Simulation summary

We ran transition-state theory on r²SCAN+rVV10 on the reaction OH* + CF3COOH → O2CCF3* + H2O on amorphous HfO2 with 6.7 OH per nm² (1.19 nm² cell, gas at 10 Pa) (remark: this method missed its lab check on sticking probabilities; an upper limit; no saddle was found; one patch of a glass that a learned potential made; with estimated vibrations) and found that its log10 of the reaction probability per collision (250 °C) is 0.0.
When an O atom (neighbours In at 2.09 Å (which has 6 O), In at 2.10 Å (6 O), In at 2.13 Å (5 O)) in amorphous oxide of In and Ga in the atomic ratio 1:1 (quenched structure 3, no defects, broadening of 1 eV, energy axis shifted so the ZnO peak matches experiment) is calculated with LAK with a full core hole on r²SCAN geometries (remark: such values missed their lab check; a learned potential made the glass), the onset of the O K-edge absorption (where the cross-section reaches 0.25 Mb) is 531.36 eV, the centroid of the O K-edge absorption (over 528 to 548 eV) is 538.34 eV, the peak energy of the O K-edge absorption (1st of 3 peaks) is 533.0 eV, the peak energy of the O K-edge absorption (2nd of 3 peaks) is 536.3 eV and the peak energy of the O K-edge absorption (3rd of 3 peaks) is 539.5 eV.
We ran a mean-field microkinetic model on RPBE//rev-vdW-DF2 (worse than guessing on published processes) on thermal ALD of RuSi on Ru/Si-terminated CsCl-type RuSi(110) from RuCp2, then SiH3N(CH3)2 (doses: 10 Pa for 2 s then 100 Pa for 10 s, with 5 s purges) (remark: this model missed its lab check; growth from the precursor alone may be false; the model has no sink for the precursor's carbon, so any that stays limits growth; no growth of RuSi, with solid C favoured; that may be false, as this functional puts deposition too far uphill; not yet steady) and found that its net Ru growth per cycle (200 °C) is 0.00 atoms/nm² and its net Si growth per cycle (200 °C) is 0.00 atoms/nm².
When C2H6* on Al-terminated RuAl(100) is calculated with detailed balance with unit sticking on r²SCAN+rVV10//rev-vdW-DF2 (remark: the same calculation in rev-vdW-DF2 missed its lab check on binding energies), the log10 of the desorption rate constant in s⁻¹ (200 °C) is 11.8, the log10 of the desorption rate constant in s⁻¹ (300 °C) is 12.0 and the log10 of the desorption rate constant in s⁻¹ (400 °C) is 12.1.
We ran PBEsol (partly with r²SCAN force constants) + T-matrix and Boltzmann transport on Y at the Ga position (Y_Ga) in beta-Ga2O3 (neutral defects on octahedrally coordinated Ga sites at 1×10²⁰ cm⁻³) (remark: the same calculation in r2SCAN missed its lab check; the longest shear waves are probably too slow) and found that its mean phonon-defect scattering rate from the force-constant change alone (1 THz) is 0.40 ns⁻¹.
We ran r²SCAN+rVV10//rev-vdW-DF2 on cyclo[C(CC)CCC(CH3)(O)CHCH]* → CH3C(O)CHCHC(CC)CC* on Ru(10-11) (remark: the same calculation in rev-vdW-DF2 missed its lab check) and found that its activation barrier from the adsorbed reactant is 0.81 eV.
We ran DD-PBE0 on interstitial F in amorphous In-Ga-Zn oxide (In:Ga:Zn = 5:1:3) (at a site where it rests at charge -1 as a fluoride ion, with F bonded to Zn at 2.02 Å, In at 2.33 Å, In at 2.38 Å, Fermi level at the conduction band minimum, against ½F2) (remark: a learned potential made the glass; not checked against measurements; one site in one model) and found that its formation energy (charge -1) is -3.19 eV.
We ran hybrid DFT (HSE06) on Ni at the Al position (Ni_Al) in cubic AlSb (F-43m, no. 216) (remark: spin-orbit coupling matters here, and is left out; may be too deep; less sure for a partly filled d or f shell; this method missed its lab check) and found that its transition level above valence band (0/-1) is 0.38 eV, its transition level below conduction band (0/-1) is 1.37 eV, its transition level above valence band (-1/-2) is 1.20 eV and its transition level below conduction band (-1/-2) is 0.56 eV.
We ran rev-vdW-DF2 on sulfur adatom on a clean iridium (111) surface (surface concentration 0.98E14 cm-2) (remark: the same calculation in r2SCAN+rVV10 missed its lab check) and found that its adsorption energy (negative if bound) is -5.49 eV.
We ran r²SCAN-D4//PBE0-D3(BJ) on the gas-phase reaction Ti(C5Me5)F3 → Ti(C5Me5)F2 + F and found that its bond dissociation enthalpy at 298 K is 564.9 kJ/mol.
When the gas-phase dissociation IrO3 → IrO2 + O is calculated with PBE0-D3(BJ)//ωB97X-D3(BJ) (remark: not checked against measurements), the bond dissociation energy at 0 K is 4.39 eV.
When a neutral Mg atom interacting with a neutral V atom in vacuum (head-on approach along the lowest potential curve found, at the stated c.m. energy) is calculated with scalar-relativistic CCSD(T) (remark: not checked against measurements), the distance of closest approach (at 3000 eV) is 0.2681 Å.
When SiICH2CHCH2* ⟶ SiCH2CHCH2* + I* at the Si-terminated (011) facet of RhSi (MnP structure type, lattice constants b < a < c) is calculated with rev-vdW-DF2, the Si-I distance in the transition state (breaking bond) is 3.61 Å, the magnitude of the transition state's imaginary frequency (rigid slab) is 73 cm-1, the net Bader charge on the adsorbate in the transition state is -0.81 e and the zero-point correction to the forward barrier is -0.02 eV.
When the gas-phase dissociative electron attachment e⁻ + Rh(Me-amd)(cod) → Rh(cod) + Me-amd⁻ (Me-amd: N,N'-dimethylacetamidinato, cod: 1,5-cyclooctadiene) is calculated with ωB97M-V//ωB97X-D3(BJ) (remark: not checked against measurements), the thermochemical threshold energy at 0 K is 2.13 eV.
When a surface O atom (bonded to 4 In; 1.8 Å below the surface's top heavy atom; one of 12 alike) of C-type (bixbyite) In2O3(111) without adsorbates is calculated with HSE06 ΔSCF on r²SCAN+rVV10 geometries, the core-level O 1s binding energy (from the vacuum level, calibrated to one measured line) is 534.70 eV and the core-level O 1s binding-energy shift (relative to the substrate's own line) is -0.20 eV.
We ran CCSD(T)//ωB97X-D3(BJ) on dissociative electron attachment to gas-phase WClBr2 yielding Cl⁻ and WBr2 (remark: not checked against measurements) and found that its thermochemical threshold energy at 0 K is 0.83 eV.
We ran r²SCAN+rVV10//rev-vdW-DF2 on the reaction 1/2 [CoCl2]2(g) + HCHO(g) → Co(s) + CO(g) + 2 HCl(g) (remark: this method missed its lab check, putting depositions too far uphill) and found that its electronic reaction energy is 0.26 eV, its reaction free energy with each gas at 1 bar (200 °C) is -0.69 eV, its reaction free energy with each gas at 1 bar (300 °C) is -0.85 eV and its reaction free energy with each gas at 1 bar (400 °C) is -1.02 eV.
We ran HSE06-D3//r²SCAN+rVV10 on acetylacetone (enol) adsorbed on AlN(0001), with NH2 on three in four of the top Al atoms and NH3 on the rest (intact molecule, surface coverage 1.00 nm^-2) (remark: not checked against measurements; the slab has an unscreened polarization field) and found that its adsorption energy (negative if bound) is -0.58 eV.
We ran transition-state theory on rev-vdW-DF2//r²SCAN+rVV10 on Mo(CO)6 adsorbed on a full inhibitor layer of pivalic acid (bound by tBuCOOH + OH* → C5H9O2* + H2O; 2.8 per nm²), less one molecule per cell, on amorphous SiO2 with 4.1 OH per nm² (1.45 nm² cell, gas at 10 Pa) (remark: not checked against measurements; one patch of a glass that a learned potential made; the slab has a lower form; with estimated vibrations) and found that its log10 of the equilibrium fractional coverage by the intact molecule, ignoring reactions (250 °C) is -7.8.
We ran r²SCAN + Boltzmann transport with a constant mean free path on tetragonal La3Ta2N6 (I4/mmm, no. 139) (at the r2SCAN equilibrium geometry) (remark: this method missed its lab check; so anisotropic that a polycrystal's value can lie far from the mean; numerically unsure, as it hardly conducts in one direction) and found that its apparent carrier density from the size of the mean Hall coefficient at 295 K is 0.221 ×10²² cm⁻³.
When V_O defect in amorphous InGaZnO4 (realization no. 4 of the 168-atom cell, electron chemical potential at the CBM, atomic reference ½O2) is calculated with hybrid DFT (HSE06) (remark: a learned potential made the glass; not checked against measurements), the formation energy at the most stable site (charge +2) is 2.27 eV and the formation energy at the most stable site (charge 0) is 2.74 eV.
When an inhibitor layer of ethanol (bound by EtOH → C2H5O* + ½ H2) on Mo (110), bare (surface cell area 1.54 nm²) is calculated with optB88-vdW//r²SCAN+rVV10 (remark: r2SCAN+rVV10 missed its lab check on layers' densities and losses), the reaction energy per added molecule (from 0 to 0.7 per nm²) is -1.95 eV, the reaction energy per added molecule (from 0.7 to 1.3 per nm²) is -1.86 eV, the reaction energy per added molecule (from 1.3 to 2.6 per nm²) is -1.92 eV, the reaction energy per added molecule (from 2.6 to 3.3 per nm²) is -1.83 eV, the reaction energy per added molecule (from 3.3 to 4.6 per nm²) is -1.73 eV and the reaction energy per added molecule (from 4.6 to 5.2 per nm²) is -1.22 eV.
We ran r²SCAN + Boltzmann transport with a constant mean free path on C15 Al2Sc (at the r2SCAN equilibrium geometry) (remark: this method missed its lab check) and found that its apparent carrier density from the size of the mean Hall coefficient at 295 K is 2.10 ×10²² cm⁻³ and its Hall mobility at 295 K per nm of mean free path is 2.15 cm²/(V s).
When the gas-phase dissociation SbMe2 → SbMe + CH3 is calculated with B2GP-PLYP-D3(BJ)//ωB97X-D3(BJ) (remark: not checked against measurements), the bond dissociation energy at 0 K is 2.21 eV.
When the gas-phase dissociative ionization e⁻ + SnCl4(PMe3) → SnCl4 + PMe3⁺ + 2 e⁻ is calculated with PBE0-D3(BJ)//ωB97X-D3(BJ) (remark: not checked against measurements), the thermochemical threshold energy at 0 K is 8.59 eV.
We ran rev-vdW-DF2 on the band of the Si-Si stretch of SiH2 bonded to two Si (mixed with the motion of the slab's own bonds; the lower in wavenumber of 2 such; one mode per cell) at the reacting site after the step SiH2(g) → SiH2* (at the two atoms of one dimer (bare Si and bare Si)) on clean Si(001)-2×1 (2.4 nm² cell) (remark: the product may have lower forms; less sure, as it couples to atoms that were held) and found that its harmonic wavenumber is 412 cm-1.
When the reaction H* + H* → H2(g) (recombinative desorption) at neighbouring atoms of two dimers in one row (Si-H and Si-H) on otherwise clean Si(001)-2×1 with one P atom at the nearest like top-layer site not bonded to the site (2.36 nm² supercell) is calculated with r²SCAN+rVV10 (remark: this method missed its lab check on barriers; a bare dimer is flat rather than buckled in some state), the activation barrier is 2.28 eV and the reverse barrier (from the adsorbed products) is 0.15 eV.
When monoclinic VBr2 (C2/m, no. 12) is calculated with rev-vdW-DF2 (remark: open d shells are described poorly without a U), the shortest Br-V distance is 2.617 Å.
We ran ωB97X-D3(BJ) on gaseous LuI3⁻ (doublet, anion of: lutetium triiodide) and found that its zero-point energy is 0.037 eV.
We ran rev-vdW-DF2 on Al(CH3)Cp adsorbed on Al/Ni-terminated NiAl(110) and found that its shortest bond from adsorbate Al to surface Ni is 2.43 Å, its shortest bond from adsorbate Al to surface Al is 2.85 Å, its longest Al-C bond length within the adsorbate is 2.54 Å and its longest C-C bond length within the adsorbate is 1.45 Å.
We ran RPBE//rev-vdW-DF2 on a CH3CCH surface species on C54-TiSi2(131) with Si and Ti in the outermost layer (axis lengths a < b < c) (remark: the same calculation in rev-vdW-DF2 missed its lab check) and found that its adsorption energy (negative if bound) is -1.95 eV and its formation energy (against CH4(g) and H2(g)) is 3.01 eV.
We ran DD-PBE0 on molecular N2 at an interstitial site in a-Ga-Zn-O (Ga:Zn atomic ratio 1:1) (E_F = E_C, N2 gas reference, site bordering a void, molecular N2 for q = 0, one N without metal bonds, the other with N–Zn bond length 2.29 Å) (remark: a learned potential made the glass; not checked against measurements; without dispersion; one site in one model) and found that its formation energy (charge 0) is 1.70 eV.